Simulation summary

compound	symmetry	functional	range-separation parameter [Å⁻¹]
GaAs (gallium arsenide)	-	a fit to the RPA's screening (on r²SCAN's bands)	1.20
orthorhombic perovskite magnesium metagermanate	-	a fit to the RPA's screening (on r²SCAN's bands)	1.48
B₃Ba₅BrO₉	C222₁	a fit to the RPA's screening (on r²SCAN's bands)	1.34
ordered GaSb₀.₅P₀.₅	I4̄2d	a fit to the RPA's screening (on r²SCAN's bands)	1.19
HLi₃O₅Te	P1̄	a fit to the RPA's screening (on r²SCAN's bands)	1.40
BBeO₄Y	I4̄	a fit to the RPA's screening (on r²SCAN's bands)	1.50
NbO₂F (niobium dioxyfluoride)	Cc	a fit to the RPA's screening (on r²SCAN's bands)	1.27
Al3B7O12N2	P3m1	a fit to the RPA's screening (on r²SCAN's bands)	1.52
LiTmO2	I41/amd	a fit to the RPA's screening (on r²SCAN's bands)	1.37
ScAl3B4O12	C2	a fit to the RPA's screening (on r²SCAN's bands)	1.54
AlPO₄ (aluminum phosphate)	P2₁	a fit to the RPA's screening (on r²SCAN's bands)	1.35
InAl(BO3)2	R-3	a fit to the RPA's screening (on r²SCAN's bands)	1.51
MgS	I4/mcm	a fit to the RPA's screening (on r²SCAN's bands)	1.17
K₂O (potassium oxide)	I4₁/amd	a fit to the RPA's screening (on r²SCAN's bands)	1.04
B₃Ba₅ClO₉	C222₁	a fit to the RPA's screening (on r²SCAN's bands)	1.35
SrCO3	P63/m	a fit to the RPA's screening (on r²SCAN's bands)	1.34